First-principles data

| Crystal | Symmetry | Case | Functional | Remark | Result |
|---|---|---|---|---|---|
| Fe5PdNi6 | Cmmm, #65 | - | N12 | - | density of states within about 0.4 eV of the Fermi level 0.924 states/eV per atom; spin polarisation near the Fermi level -47.54 %; largest spin moment on one atom 2.644 μB |
| BaSr2Ca3O6 | C2, #5 | - | GGA-PBEsol | - | volume 19 Å³/atom |
| Ag5FCl4 | I4/mmm, #139 | - | GGA-PBEsol | - | energy of formation -0.5 eV/atom |
| BaMn2PSb | I4mm | spins alternating (110) planes | PBEsol+SOC | - | net moment 0.4 μB/atom |
| C4H20Cl6Ir2O6 | P-1, #2 | +3% uniaxial deformation along [100] | rVV10 | doubtful | mean electron mass 3.61 m_e |
| PtCoO2 | R-3m, #166 | -1.5% uniaxial deformation along [0001] | r²SCAN | - | mean transverse strain 0.445 % |
| Hf2Fe2Ir2InGa | P-4m2, #115 | - | GGA-PBEsol | - | density of states within about 0.4 eV of the Fermi level 0.394 states/eV per atom |
| Ge3Si | P21/m | +1% biaxial strain in the (001) plane | GFN1-xTB (tight binding) | without LO-TO splitting | top optical phonon 411 cm-1 |
| AlCu11 | C2/m | - | r²SCAN | - | bulk modulus 159 GPa |
| Mn2B2Al MAB phase | Cmmm, #65 | - | r2SCAN-L | - | net moment 0.2 μB/atom |
| CdAlAsTe | R3m, #160 | keeping the CdAlSbTe lattice | SevenNet-l3i5 (machine-learned potential) | - | bulk modulus 23 GPa |
| ScAgZn4 | P6_3mc, #186 | - | r2SCAN+SOC | - | density of states within about 0.4 eV of the Fermi level 0.480 states/eV per atom |